With PBEsol + Boltzmann transport, we obtain for B2 AlRh (Pm-3m) (remark: the same calculation in r2SCAN missed its lab check) a phonon-limited resistivity at 295 K of 4.23 μΩ cm, a phonon-limited resistivity at 373 K of 5.57 μΩ cm and a phonon-limited resistivity at 673 K of 10.5 μΩ cm.
Calculations on LuPdIn (P-62m) with r2SCAN + spin-orbit coupling + Boltzmann transport (remark: the same calculation in r2SCAN missed its lab check) yield a phonon-limited resistivity at 295 K (along a) of 57.2 μΩ cm, a phonon-limited resistivity at 295 K (along c) of 26.4 μΩ cm and a phonon-limited resistivity at 295 K (averaged over directions) of 41.2 μΩ cm.